Calculations on defect chalcopyrite cadmium indium telluride with HSE06 + SOC yield an intrinsic carrier density at 900 K of 3.5e+15 cm⁻³.

With r²SCAN + SOC, we obtain for antifluorite Mg2Ge [Fm-3m] (remark: The undoped crystal's own electrons and holes change the coefficient by 10 μV/K or more up to 10¹⁹ per cm³ at 600 K and up to 10²⁰ at 900 K, and the second set's often at heavier doping and lower temperature too. Those values, of which some even have their sign reversed, hang on the gap, and on giving electrons and holes the same relaxation time. r2SCAN usually makes a gap too narrow. HSE06 gives these bands a gap of 0.44 eV) an intrinsic carrier density at 300 K of 1.1e+16 cm⁻³, an intrinsic carrier density at 600 K of 1.3e+18 cm⁻³ and an intrinsic carrier density at 900 K of 9.1e+18 cm⁻³.

With HSE06 + SOC, we obtain for ScSbTe₃ [Pnma] an intrinsic carrier density at 600 K of 9.7e+15 cm⁻³ and an intrinsic carrier density at 900 K of 4.1e+17 cm⁻³.

With HSE06 + SOC, we obtain for CaGaSn [P6₃/mmc] an intrinsic carrier density at 300 K of 3.5e+20 cm⁻³, an intrinsic carrier density at 600 K of 3.7e+20 cm⁻³ and an intrinsic carrier density at 900 K of 4e+20 cm⁻³.

With r²SCAN + SOC, we obtain for AuAsSe [Pca2₁] (remark: The undoped crystal's own electrons and holes change the coefficient by 10 μV/K or more up to 10¹⁹ per cm³ at 600 K and up to 10¹⁹ at 900 K, and the second set's often at heavier doping and lower temperature too. Those values, of which some even have their sign reversed, hang on the gap, and on giving electrons and holes the same relaxation time. r2SCAN usually makes a gap too narrow. HSE06 gives these bands a gap of 0.71 eV) an intrinsic carrier density at 300 K of 3.8e+15 cm⁻³, an intrinsic carrier density at 600 K of 9.1e+17 cm⁻³ and an intrinsic carrier density at 900 K of 7.7e+18 cm⁻³.

Calculations on YbPo [Fm3̄m] with r²SCAN + SOC (remark: The undoped crystal's own electrons and holes change the coefficient by 10 μV/K or more up to 10²¹ per cm³ at 300 K, up to 10²¹ at 600 K and up to 10²¹ at 900 K, and the second set's often at heavier doping and lower temperature too. Those values, of which some even have their sign reversed, hang on the overlap, and on giving electrons and holes the same relaxation time. r2SCAN can close a real gap. HSE06 gives these bands a gap of 0.45 eV; The holes are so heavy that they may hop rather than move in bands, which the calculation assumes) yield an intrinsic carrier density at 300 K of 5.4e+20 cm⁻³, an intrinsic carrier density at 600 K of 1e+21 cm⁻³ and an intrinsic carrier density at 900 K of 1.6e+21 cm⁻³.

With HSE06 + SOC, we obtain for BaCaAg₂P₂ [P3̄m1] an intrinsic carrier density at 300 K of 3e+14 cm⁻³, an intrinsic carrier density at 600 K of 2.1e+17 cm⁻³ and an intrinsic carrier density at 900 K of 2.6e+18 cm⁻³.

With r²SCAN + SOC, we obtain for Ag₆Te₂Se [C2/m] (remark: The undoped crystal's own electrons and holes change the coefficient by 10 μV/K or more up to 10¹⁹ per cm³ at 300 K, up to 10²⁰ at 600 K and up to 10²⁰ at 900 K, and the second set's often at heavier doping and lower temperature too. Those values, of which some even have their sign reversed, hang on the gap, and on giving electrons and holes the same relaxation time. r2SCAN usually makes a gap too narrow. HSE06 gives these bands a gap of 0.07 eV) an intrinsic carrier density at 300 K of 1.4e+18 cm⁻³, an intrinsic carrier density at 600 K of 9.3e+18 cm⁻³ and an intrinsic carrier density at 900 K of 2.3e+19 cm⁻³.

Calculations on indium monoxide (InO) [I4/mmm] with r²SCAN + SOC yield an intrinsic carrier density at 600 K of 7.9e+14 cm⁻³ and an intrinsic carrier density at 900 K of 4.9e+16 cm⁻³.

With HSE06 + SOC, we obtain for LaTeF [P63/mmc] an intrinsic carrier density at 900 K of 6.1e+15 cm⁻³.

Calculations on InSb₃S₆ [P2₁/m] with HSE06 + SOC yield an intrinsic carrier density at 900 K of 5.3e+15 cm⁻³.

Calculations on Ag₂MgSiSe₄ [I4̄2m] with r²SCAN + SOC yield an intrinsic carrier density at 900 K of 2.4e+16 cm⁻³.

Calculations on hexagonal molybdenum ditelluride with r²SCAN + SOC (remark: The undoped crystal's own electrons and holes change the coefficient by 10 μV/K or more up to 10¹⁹ per cm³ at 900 K, and the second set's often at heavier doping and lower temperature too. Those values, of which some even have their sign reversed, hang on the gap, and on giving electrons and holes the same relaxation time. r2SCAN usually makes a gap too narrow. HSE06 gives these bands a gap of 1.15 eV) yield an intrinsic carrier density at 600 K of 4.8e+16 cm⁻³ and an intrinsic carrier density at 900 K of 1.8e+18 cm⁻³.

With r²SCAN + SOC, we obtain for AgCuGa2Se4 [I-4] (remark: The undoped crystal's own electrons and holes change the coefficient by 10 μV/K or more up to 10¹⁸ per cm³ at 600 K and up to 10¹⁹ at 900 K, and the second set's often at heavier doping and lower temperature too. Those values, of which some even have their sign reversed, hang on the gap, and on giving electrons and holes the same relaxation time. r2SCAN usually makes a gap too narrow. HSE06 gives these bands a gap of 1.28 eV) an intrinsic carrier density at 300 K of 7.8e+13 cm⁻³, an intrinsic carrier density at 600 K of 6.4e+16 cm⁻³ and an intrinsic carrier density at 900 K of 8.9e+17 cm⁻³.

With r²SCAN + SOC, we obtain for Hf2Se3S [P-3m1] (remark: The undoped crystal's own electrons and holes change the coefficient by 10 μV/K or more up to 10¹⁹ per cm³ at 900 K, and the second set's often at heavier doping and lower temperature too. Those values hang on the gap, and on giving electrons and holes the same relaxation time. r2SCAN usually makes a gap too narrow. HSE06 gives these bands a gap of 1.05 eV) an intrinsic carrier density at 600 K of 8.7e+16 cm⁻³ and an intrinsic carrier density at 900 K of 1.9e+18 cm⁻³.

Calculations on Ba2Mg2Sb3 [C2/m] with HSE06 + SOC yield an intrinsic carrier density at 600 K of 1.2e+17 cm⁻³ and an intrinsic carrier density at 900 K of 1.9e+18 cm⁻³.